First-principles data

[PBEsol] Ag4AlSb2Sn in P-4m2, No. 115: calculated electronic band gap = 0.00 eV
[PET-OMat-S (machine-learned potential)] Hf3Rh4Si4Ti in Pm, No. 6: formation energy from the elements = -1.05 eV per atom
[PBEsol] S3Se2Zn5 in R3m, No. 160, -1.5% uniaxial deformation along [0001]: calculated smallest direct gap = 1.479 eV
[MACE-MPA-0 (machine-learned potential)] Ag4HgZn3Zr8 in Immm, No. 71: atomic volume = 19.8 Å^3/atom
[PBEsol] NbNi2V3 in P4/mmm, No. 123: c33 = 316.5 GPa, c44 = 48.19 GPa, Poisson's ratio (Voigt–Reuss–Hill average) = 0.410
[SevenNet-l3i5+D3(BJ) (machine-learned potential)] CuNiSbS3 in P212121, +0.5% biaxial strain in the (001) plane (remark: doubtful: it relaxed to a cell whose proportions differ from the given one's by over 8%): atomic volume = 17.7 Å^3/atom
[r²SCAN] LuO9Sc2Y3 in P3m1, No. 156: directionally averaged hole effective mass (harmonic mean) = 1.250 m_e
[r²SCAN] InLu2Pt2 in P4/mbm, No. 127: bulk modulus = 116 GPa
[r²SCAN] MnNbSb in P4/nmm, No. 129: formation energy from the elements = 0.05 eV per atom
[MACE-MPA-0 (machine-learned potential)] Cr2NbW in Fm-3m, No. 225: Voigt–Reuss–Hill shear modulus = 71.82 GPa, Young's modulus E in the Hill approximation = 199.5 GPa, c11 = 507.6 GPa, c12 = 194.3 GPa, c44 = 40.00 GPa, Poisson's ratio (Voigt–Reuss–Hill average) = 0.389
[r²SCAN] FeMn3Pt4 in I4/mmm, No. 139, with the lattice vectors of Ni4Mn3Fe (remark: doubtful: it relaxed to a cell whose proportions differ from the given one's by over 8%): density of states within about 0.2 eV of the Fermi energy = 0.503 states/eV per atom, spin polarisation of the electronic states near the Fermi level = -56.98 %, Voigt–Reuss–Hill shear modulus = 88.04 GPa, Young's modulus E in the Hill approximation = 246.6 GPa, c11 = 502.7 GPa, c12 = 314.8 GPa
[HSE06] GeNi3Te2 in P6_3/mmc, No. 194: density of states within about 0.4 eV of the Fermi energy = 0.376 states/eV per atom